At the ωB97X-D3(BJ) level, gaseous V(OH)(OEt)3 (name: triethoxo(hydroxo)vanadium) shows a lowest Hirshfeld spin population on one ethoxo ligand of 0.00 and a highest Hirshfeld spin population on one ethoxo ligand of 0.03.